First-principles data

formula, symmetry, system, theory, lowest optical phonon at the zone centre (negative if imaginary) [cm⁻¹]
ZrGe5N8, R-3m, -, SevenNet-l3i5 (machine-learned potential), 46.46
zirconium silicon sulfide, No. 129, "biaxially strained by +1.6% in the (110) plane, cell otherwise fixed", PET-MAD-S 1.6 (machine-learned potential), 127.4